formula & space group & system & theory & theoretical E$_{g}$ [eV] \\
\hline
BaV2As2O11 & R-3m & on the lattice of BaTa2As2O11 & DFT-HSE06 & 1.5 \\
LaCoH6 & R-3m & -1% biaxial strain in the (0001) plane & DFT-HSE06 & 3.1 \\
Cd$_{3}$Mg$_{3}$Se$_{5}$Te & P3m1 & - & GW (G₀W₀@HSE06) & 2.4 \\
PTO & Imma & - & DFT-PBEsol & 1.6 \\